Calculated properties

* CaRu2S6 in P-31m: LDA (remark: doubtful: it includes the strain energy of another functional's geometry) formation energy per atom -0.89 eV per atom
* Sc3Ru3Ge2Si in P-62m: r2SCAN+rVV10 electronic density of states near the Fermi level (within about 0.4 eV) 0.274 states/eV per atom
* In6Te2SeS12 in I4/m: HSE06 formation energy per atom -0.40 eV per atom
* CuNO3 in R-3c, Ag_Cu defect, substitution level 1/8: r²SCAN substitution energy 0.25 eV
* Bi3SbP4S4 in P1: rVV10 volume per atom 27.3 Å³/atom
* NbMnFeAl in F-43m: GGA-PBEsol electronic density of states near the Fermi level (within about 0.2 eV) 0.920 states/eV per atom, ⟨vF⟩ 2.056 10⁵ m/s, spin polarisation near the Fermi level -77.21 %, isotropic shear modulus μ (Hill approximation) 113.8 GPa, Young's modulus E in the Hill approximation 290.4 GPa, single-crystal elastic constant C11 352.8 GPa
* (010) SrCa5O6 surface in C2/m, 5.1 Å thick film: GGA-PBEsol surface energy 1.82 J/m^2
* TiMn3Co4 in Im-3m: GGA-PBEsol magnetization M 1.62 μB/atom